{"compound": "Rb3Nd2TmTe6", "space_group": "C2/m", "method": "r²SCAN+rVV10", "electron mass (along b) [m_e]": 0.44, "electron mass (along a) [m_e]": 0.44, "electron mass (normal to the ab plane) [m_e]": 0.74}
{"compound": "B₆Ir₈Mg₃", "space_group": "Fmmm", "method": "r²SCAN", "interband ε2 (3 eV)": 13, "interband ε2 (5 eV)": 8.7}
{"compound": "La2NiIr3Al4", "space_group": "P-4m2", "method": "r²SCAN", "absorption of a small sphere in water (400 to 700 nm) [μm²/μm³]": 14, "absorption of a small sphere in water (700 to 1350 nm) [μm²/μm³]": 6.1}
{"compound": "GeTi₃", "space_group": "Pmmn", "method": "r²SCAN", "electrons per atom (filled shells, Ti 3d)": 3.0, "band centre from the Fermi level (filled shells, Ti 3d) [eV]": -1.46, "electrons per atom (filled shells, Ge 4s)": 1.4, "band centre from the Fermi level (filled shells, Ge 4s) [eV]": -9.43, "electrons per atom (filled shells, Ge 4p)": 3.3, "band centre from the Fermi level (filled shells, Ge 4p) [eV]": -3.45}
{"compound": "Be2Ge2AsP3", "space_group": "C2", "method": "r²SCAN", "elastic constant (C46) [GPa]": 0.1}
{"compound": "MgB", "space_group": "Fmmm", "method": "r²SCAN", "volume [Å³ per atom]": 12.7}
{"compound": "La4AuBr5", "space_group": "C2/m", "method": "r²SCAN+rVV10", "resistivity times mean free path along worst axis [×10⁻¹⁶ Ω m²]": 229}
{"compound": "CaPaS₆U", "space_group": "P-31c", "method": "r²SCAN+rVV10", "electrons per atom (filled shells, Pa 6d)": 2.7, "electrons per atom (filled shells, Pa 5f)": 1.6, "band centre from the valence band top (filled shells, Pa 5f) [eV]": -1.44, "electrons per atom (filled shells, U 6d)": 2.6, "electrons per atom (filled shells, U 5f)": 2.8, "band centre from the valence band top (filled shells, U 5f) [eV]": -0.90}